Computed values

1. rock-salt MgSe, Sn_Mg center, 1 in 27: DFT-HSE06 theoretical widest DOS gap near the Fermi level E_F 2.189 eV, theoretical HOMO-LUMO gap 2.189 eV [lab value: undoped MgSe (zincblende, F-43m): band gap 4.0 eV]
2. monoclinic Sr3Zn2Al7 in C2/m, No. 12, neutral Va_Al center (7-fold site), 36-atom cell: DFT-PBEsol N(E) within ~0.4 eV of E_F 0.401 states/eV per atom
3. tetragonal Rb2RuCl4Br2 in I4/mmm, No. 139, (100) facet, 3.6 Å film: DFT-PBEsol WF 5.61 eV
4. tetragonal PdTeI in P4_2/mmc, No. 131, Co_Pd center, 1 in 8: r²SCAN+rVV10 N(E) within ~0.4 eV of E_F 0.273 states/eV per atom
5. tetragonal Hf3Te2 in I4/mmm, No. 139, atomically thin sheet, 3 layers: DFT (LDA) WF 4.24 eV
6. Y2Sc3InN6 in C2: DFT-r2SCAN unit cell dimension a 5.727 Å, b 9.893 Å, unit-cell parameter c 5.708 Å
7. CoAu2Zn5, (100) thin film, about 8 Å thick (on the ordered crystal's own axes), with Pt for the outermost Au: DFT-r2SCAN N(E) within ~0.2 eV of E_F 0.414 states/eV per atom
8. monoclinic ordered AlTa0.5Nb0.5O4 in C2, No. 5, neutral Ta_Al center (site 2 of 2), 24-atom cell: DFT-r2SCAN average outward relaxation of the first-neighbor shell around the defect 0.079 Å, maximum host-atom displacement Δr_max 0.125 Å
9. monoclinic MnFe4PtNi2 in Cm, No. 8, (010) facet, 4.1 Å film: DFT-HSE06 N(E) within ~0.2 eV of E_F 0.192 states/eV per atom, spin polarization near the Fermi level -0.37 %, maximum atom-resolved spin moment 4.312 μB
10. cubic MgRhNiIn in F-43m, No. 216, neutral In_Ni center, 32-atom cell: DFT-HSE06 N(E) within ~0.4 eV of E_F 0.368 states/eV per atom
11. tetragonal YC2 in I4/mmm, S substituting for C, 10% S: PBEsol+SOC N(E) within ~0.4 eV of E_F 0.233 states/eV per atom
12. cubic Cu6ZnO8 in Fm-3m, No. 225: DFT-r2SCAN cell volume per atom 12.2 Å³/atom
13. orthorhombic ordered Hg0.2Zn0.8Te in Imm2, No. 44, (100) facet, 8.7 Å film: DFT-r2SCAN theoretical E_g 1.88 eV
14. tetragonal La5CS4 in I4/m, No. 87, (110) facet, 19.3 Å film: DFT-r2SCAN WF 2.28 eV
15. rhombohedral In2Ga2N3As in R3m, No. 160, (11-20) facet, 3.5 Å film: rev-vdW-DF2 CBM depth below vacuum 4.03 eV
16. monoclinic RbSbO2 in C2/c, No. 15: DFT-HSE06 separation of the closest pair of atoms 1.961 Å